Computed values

RPBE//rev-vdW-DF2 run on CH3* on Rh(111), periodic surface cell of 1.01 square nanometres (remark: at best metastable in rev-vdW-DF2; a forced packing, past saturation) finished: ΔE_ads per adsorbate (mean, 12.9 nm^-2, negative = exothermic) = -0.31 eV